Simulation summary

Formula & Space group & Functional & Volume [Å³ per atom] \\
\hline
zirconium monoboride & Cmcm & LDA & 12.9 \\
Cu2InScO4 & C2/m & r2SCAN+rVV10 & 13.1 \\